crystal  case  theory  E_HOMO − E_vac (atom side) [eV]  lowest unoccupied level relative to vacuum on the atom side [eV]
isolated Ca atom on substrate-free 1H-MoTe2 single layer with a through-thickness Te divacancy, one Te atom missing from each face at the same lateral site  adsorbed state, 61-atom supercell of the sheet  r²SCAN+rVV10  -4.39  -3.62
lone zinc adatom on suspended monolayer 1H-WSe2 with one oxygen dopant replacing an Se atom of the upper face  relaxed adsorption geometry, approach from above, periodic sheet of 81 atoms  HSE06+rVV10 on r²SCAN+rVV10 geometries  -5.58  -3.63